With PBEsol, we obtain for ordered PbZr0.5Ti0.5O3 in R3m, rhombohedral (-1% uniaxial strain parallel to [0001]) a mean transverse strain of 0.236 %.
Calculations on MoTiN2 in P-3m1, trigonal (+1% uniaxial strain parallel to [1-100]) with PBE yield a mean transverse strain of -0.220 %.
With PBEsol, we obtain for Sr2NaSiI in P4mm, tetragonal (-2% uniaxial strain parallel to [001]) a mean transverse strain of 0.066 %.
Calculations on AlGa5N6 in R3, rhombohedral (+1% uniaxial strain parallel to [0001]) with r2SCAN yield a mean transverse strain of -0.186 %.
Calculations on LaRu3Si2 in P6/mmm (-1.5% uniaxial strain along [0001]) with PBE yield a mean transverse strain of 0.739 %.
With PBEsol, we obtain for C15 ZrZn2 in Fd-3m (-2% uniaxial strain along [001]) (remark: doubtful) a mean transverse strain of 0.598 %.
Calculations on Mg2TiSiO6 in R3 (-3.6% uniaxial strain along [0001]) with PBEsol yield a mean transverse strain of 0.660 %.
With PBEsol, we obtain for Ruddlesden–Popper Ru2Sr3O7 in I4/mmm, tetragonal (-4.5% uniaxial strain parallel to [110]) a mean transverse strain of 1.406 %.